Computed values

At the LAK on r²SCAN geometries level, a Ga atom (neighbours O at 1.87, 1.91, 2.01 and 2.17 Å; nearest metal Ga at 2.73 Å; 1.85 Å from the defect) with the most spin in its sphere at an O vacancy holding one H (charge 0; as H on metal; the missing O was bonded to 3 Ga and 1 Zn; nearest metals Ga at 1.6 Å, Ga at 1.9 Å, Ga at 2.3 Å, Zn at 2.7 Å and Ga at 3.4 Å) in amorphous Ga-Zn oxide (Ga:Zn = 5:1) (remark: not checked against measurements; a learned potential made the glass; the isotropic part lacks core polarization; this form is never the stable one in HSE06) shows an isotropic ⁶⁹Ga hyperfine coupling of 2197 MHz, a principal ⁶⁹Ga hyperfine value (smallest in size) of 2126 MHz, a principal ⁶⁹Ga hyperfine value (middle in size) of 2129 MHz and a principal ⁶⁹Ga hyperfine value (largest in size) of 2337 MHz.

At the HSE06 on r²SCAN geometries level, a Ga atom (neighbours O at 1.81, 1.82 and 1.82 Å; nearest metal Ga at 2.78 Å; 1.75 Å from the defect) at an O vacancy (charge +1; the missing O was bonded to 2 Ga and 1 Zn; nearest metals Ga at 1.7 Å, Ga at 1.8 Å, Zn at 2.6 Å, Zn at 3.2 Å and Ga at 3.3 Å) in amorphous In-Ga-Zn oxide (In:Ga:Zn = 1:3:6) (remark: not checked against measurements; a learned potential made the glass; this method's Ga and In couplings were 30 to 70% too small in two measured radicals; the isotropic part lacks core polarization; this form is never the stable one in HSE06) shows an isotropic ⁶⁹Ga hyperfine coupling of 724 MHz, a principal ⁶⁹Ga hyperfine value (smallest in size) of 665 MHz, a principal ⁶⁹Ga hyperfine value (middle in size) of 665 MHz and a principal ⁶⁹Ga hyperfine value (largest in size) of 843 MHz.

According to r2SCAN, a Ga atom (neighbours O at 1.83, 1.88, 2.03 and 2.03 Å; H at 1.72 Å; nearest metal Ga at 2.84 Å; 1.72 Å from the defect) at an O vacancy holding one H (charge 0; as H on metal; the missing O was bonded to 3 Ga; nearest metals Ga at 1.7 Å, Ga at 1.9 Å, Ga at 2.2 Å, Zn at 3.1 Å and Ga at 3.1 Å) in a-GaZnO (Ga:Zn = 2:1) (remark: not checked against measurements; a learned potential made the glass; this method's Ga and In couplings were 30 to 70% too small in two measured radicals; the isotropic part lacks core polarization; this form is never the stable one in HSE06) has an isotropic ⁶⁹Ga hyperfine coupling of 444 MHz, a principal ⁶⁹Ga hyperfine value (smallest in size) of 418 MHz, a principal ⁶⁹Ga hyperfine value (middle in size) of 418 MHz and a principal ⁶⁹Ga hyperfine value (largest in size) of 494 MHz.

According to LAK on r²SCAN geometries, a Ga atom (neighbours O at 1.80, 1.86 and 1.89 Å; nearest metal Ga at 2.95 Å; 1.78 Å from the defect) with the most spin in its sphere at an O vacancy (charge +1; the missing O was bonded to 3 Ga; nearest metals Ga at 1.8 Å, Ga at 1.8 Å, Ga at 2.8 Å, Ga at 3.1 Å and Ga at 3.6 Å) in amorphous form of Ga2O3 (remark: not checked against measurements; a learned potential made the glass; the isotropic part lacks core polarization; this form is never the stable one in HSE06) has an isotropic ⁶⁹Ga hyperfine coupling of 1857 MHz, a principal ⁶⁹Ga hyperfine value (smallest in size) of 1786 MHz, a principal ⁶⁹Ga hyperfine value (middle in size) of 1789 MHz and a principal ⁶⁹Ga hyperfine value (largest in size) of 1995 MHz.